C10H13N3O6 [P1] | r2SCAN+rVV10 | number of electrons in occupied 2p states per C atom: 2.5 | occupied C 2p band center relative to the valence band maximum: -5.35 eV | number of electrons in occupied 1s states per H atom: 0.6 | occupied H 1s band center relative to the valence band maximum: -6.62 eV | number of electrons in occupied 2p states per O atom: 4.7 | occupied O 2p band center relative to the valence band maximum: -3.12 eV
Rb2PtTe2 [Immm] | r2SCAN+rVV10 | number of electrons in occupied 4p states per Rb atom: 6.0 | occupied Rb 4p band center relative to the valence band maximum: -11.54 eV | number of electrons in occupied 5d states per Pt atom: 9.1 | occupied Pt 5d band center relative to the valence band maximum: -2.40 eV | number of electrons in occupied 5s states per Te atom: 1.8 | occupied Te 5s band center relative to the valence band maximum: -10.76 eV
Na2Co5Mo4O16Cl4 [P-1] | r2SCAN+U | number of electrons in occupied 3d states per Co atom: 7.1 | occupied Co 3d band center relative to the valence band maximum: -2.64 eV | number of electrons in occupied 4d states per Mo atom: 3.4 | occupied Mo 4d band center relative to the valence band maximum: -4.80 eV | number of electrons in occupied 2p states per O atom: 4.9 | occupied O 2p band center relative to the valence band maximum: -3.35 eV
C15H11N3O4S [P21] | r2SCAN+rVV10 | number of electrons in occupied 2p states per N atom: 3.1 | occupied N 2p band center relative to the valence band maximum: -5.50 eV | number of electrons in occupied 3p states per S atom: 1.5 | occupied S 3p band center relative to the valence band maximum: -7.79 eV